Calculations on a (0001) slab of AgPd2Cs2 (R-3m) with RPBE yield a DFT (RPBE) adsorption energy for H* of 0.19 eV, a DFT (RPBE) adsorption energy for S* of -0.851 eV and a difference in energy of adsorption (H minus S) at the GGA-RPBE level of 1.04 eV. Calculations on a (0001) slab of Ni2As (P-62m) (slab: large) with RPBE yield a DFT (RPBE) adsorption energy for H* of -0.45 eV, a DFT (RPBE) adsorption energy for S* of -1.672 eV and a difference in energy of adsorption (H minus S) at the GGA-RPBE level of 1.23 eV. Calculations on the (001) surface of CrPd6Te2 (I-4m2) with RPBE yield a DFT (RPBE) adsorption energy for H* of 0.44 eV. With RPBE, we obtain for the (11-21) surface of Mg2In (P-62m) a DFT (RPBE) adsorption energy for H* of -0.10 eV. With RPBE, we obtain for AlPt4La2Si3 (P-4m2) a DFT (RPBE) adsorption energy for H* of -0.47 eV. Calculations on a (100) slab of Tl2GeTe5 (P4/mbm) with RPBE (remark: relaxed again to a volume 16% larger than its try's) yield a DFT (RPBE) adsorption energy for H* of 0.61 eV. With RPBE, we obtain for a (111) slab of Cu3AsTe4 (P-43m) a DFT (RPBE) adsorption energy for H* of 0.18 eV, a DFT (RPBE) adsorption energy for Cl* of -0.02 eV and a difference in energy of adsorption (H minus Cl) at the GGA-RPBE level of 0.19 eV. Calculations on a (101) slab of Zr2Si (I4/mcm) with RPBE yield a DFT (RPBE) adsorption energy for H* of -0.89 eV, a DFT (RPBE) adsorption energy for N* of -2.32 eV and a difference in energy of adsorption (H minus N) at the GGA-RPBE level of 1.432 eV. Calculations on the (001) surface of La3Ni2B2N3 (I4/mmm) with RPBE yield a DFT (RPBE) adsorption energy for H* of -0.33 eV, a DFT (RPBE) adsorption energy for Cl* of -2.12 eV and a difference in energy of adsorption (H minus Cl) at the GGA-RPBE level of 1.79 eV. With RPBE, we obtain for a (111) slab of Cu3Au-type Ni3Mn a DFT (RPBE) adsorption energy for H* of -0.49 eV, an adsorption energy of OH calculated with the RPBE functional of -0.13 eV and a RPBE adsorption energy difference ΔE_H − ΔE_OH of -0.37 eV. Calculations on a (001) slab of Bi2ZnBa (I4/mmm) with RPBE (remark: relaxed again to a volume 9% larger than its try's) yield a DFT (RPBE) adsorption energy for H* of -0.29 eV. Calculations on a (0001) slab of Ga2Zr5C3 (R-3m) with RPBE yield a DFT (RPBE) adsorption energy for H* of -1.199 eV. With RPBE, we obtain for a (121) slab of Cu4Si (I4/m) a DFT (RPBE) adsorption energy for H* of -0.18 eV. With RPBE, we obtain for a (110) slab of L21 GaTaNi2 a DFT (RPBE) adsorption energy for H* of -0.66 eV, a DFT (RPBE) adsorption energy for O* of -1.71 eV and a difference in energy of adsorption (H minus O) at the GGA-RPBE level of 1.05 eV. With RPBE, we obtain for the (111) surface of L12 TiCo3 (Pm-3m) a DFT (RPBE) adsorption energy for H* of -0.67 eV, an adsorption energy of OH calculated with the RPBE functional of -0.84 eV and a RPBE adsorption energy difference ΔE_H − ΔE_OH of 0.17 eV. With RPBE, we obtain for a (10-10) slab of Ag5Ba (P6/mmm) (remark: relaxed again to a volume 9% larger than its try's) a DFT (RPBE) adsorption energy for H* of -0.229 eV, an adsorption energy of CO calculated with the RPBE functional of -0.34 eV and a RPBE adsorption energy difference ΔE_H − ΔE_CO of 0.11 eV. With RPBE, we obtain for a (111) slab of In3Ce (Pm-3m) a DFT (RPBE) adsorption energy for H* of 0.02 eV. With RPBE, we obtain for the (102) surface of Zn3BeTe4 (I-42m) (remark: relaxed again to a volume 8% larger than its try's) a DFT (RPBE) adsorption energy for H* of 1.49 eV. Calculations on a (100) slab of SnRbTe3 (P-1) with RPBE (remark: relaxed again to a b axis 15% longer than its try's) yield a DFT (RPBE) adsorption energy for H* of 0.68 eV. With RPBE, we obtain for the (110) surface of CsCl-type RuSi (Pm-3m) (slab: large) a DFT (RPBE) adsorption energy for H* of -0.06 eV. Calculations on a (10-14) slab of TaZrC2 (R-3m) (slab: large) with RPBE yield a DFT (RPBE) adsorption energy for H* of 0.07 eV, an adsorption energy of OH calculated with the RPBE functional of -0.362 eV and a RPBE adsorption energy difference ΔE_H − ΔE_OH of 0.43 eV. With RPBE, we obtain for a (001) slab of PdSc4Te (Pnma) a DFT (RPBE) adsorption energy for H* of -1.07 eV, a DFT (RPBE) adsorption energy for S* of -3.67 eV and a difference in energy of adsorption (H minus S) at the GGA-RPBE level of 2.60 eV. With RPBE, we obtain for BiGa2As (I-42d) (remark: relaxed again to a volume 13% larger than its try's) a DFT (RPBE) adsorption energy for H* of 0.59 eV. Calculations on a (013) slab of ZnBa2S3 (Pnma) with RPBE yield a DFT (RPBE) adsorption energy for H* of 1.45 eV. With RPBE, we obtain for Zn3Au6Sr2 (R-3c) a DFT (RPBE) adsorption energy for H* of -0.08 eV and a RPBE adsorption energy difference ΔE_H − ΔE_OH of 0.70 eV. With RPBE, we obtain for the (112) surface of AgCuZnSnTe4 (I-4) (remark: relaxed again to a volume 9% larger than its try's) a DFT (RPBE) adsorption energy for H* of -0.31 eV. Calculations on a (100) slab of Pt2Ca5 (C2/c) with RPBE yield a DFT (RPBE) adsorption energy for H* of -0.46 eV, an adsorption energy of CH3 calculated with the RPBE functional of 0.34 eV and a RPBE adsorption energy difference ΔE_H − ΔE_CH3 of -0.80 eV. Calculations on the (301) surface of Ni4Pt5 (I4/mmm) with RPBE yield a DFT (RPBE) adsorption energy for H* of -0.46 eV, an adsorption energy of OH calculated with the RPBE functional of -0.11 eV and a RPBE adsorption energy difference ΔE_H − ΔE_OH of -0.35 eV. With RPBE, we obtain for the (0001) surface of ScNbNi6 (P63/mmc) (slab: large) a DFT (RPBE) adsorption energy for H* of -0.743 eV, an adsorption energy of CO calculated with the RPBE functional of -1.91 eV and a RPBE adsorption energy difference ΔE_H − ΔE_CO of 1.17 eV. Calculations on a (0001) slab of IrMn3Hf2 (R-3m) with RPBE yield a DFT (RPBE) adsorption energy for H* of -0.76 eV, a DFT (RPBE) adsorption energy for S* of -2.795 eV and a difference in energy of adsorption (H minus S) at the GGA-RPBE level of 2.04 eV. With RPBE, we obtain for a (131) slab of Zr3ON (C2/m) a DFT (RPBE) adsorption energy for H* of -0.57 eV. Calculations on the (10-14) surface of Zr2CN (R-3m) with RPBE yield a DFT (RPBE) adsorption energy for H* of 0.14 eV, an adsorption energy of OH calculated with the RPBE functional of -0.673 eV and a RPBE adsorption energy difference ΔE_H − ΔE_OH of 0.81 eV.